Simulation summary

crystal	system	functional	remark	mean length of the stretching bonds [Å]
a-SiO₂ terminated by OH at an areal density of 4.1 nm⁻²	band of the Si-O stretch of O bonded to Hf and Si (mixed with the symmetric Hf-O stretch of O bonded to Hf and Si; motion of the slab's own bonds; the higher in wavenumber of 2 such; one mode per cell) at the reacting site before the step (O)2HfCl2* + H2O → (O)2HfCl(OH)* + HCl (earlier: HfCl4 binds at O-H and loses Cl as HCl, then the grafted group loses Cl as HCl to another O-H), cell covering 1.5 square nanometres	HSE06-D3(BJ)	one small patch, and a learned potential made the glass	1.594